crystal, system, functional, remark, result
interstitial H in amorphous In-Ga-Zn oxide (In:Ga:Zn = 2:3:1), 174-atom sample no. 2, r2SCAN, a learned potential made the glass; not checked against measurements, "site-averaged energy over all O sites above the lowest-energy form found, q = +1 1.34 eV; σE over all O sites, q = +1 0.43 eV"
"V_O defect in amorphous In-Ga-Zn oxide, In/Ga/Zn = 1/4/1", "174-atom supercell, sample 5", r2SCAN, a learned potential made the glass; not checked against measurements, "average energy across every O site after local relaxation only, relative to the most stable form found, +2 charge state 1.87 eV; spread (standard deviation) of the site energies over all O sites in charge state +2, each locally relaxed 0.83 eV"